| Formula | Space group | Case | Theory | Computed smallest direct gap [eV] |
|---|---|---|---|---|
| CdZnS2 | P3m1 | -1.5% biaxial strain in the (0001) plane | HSEsol | 2.166 |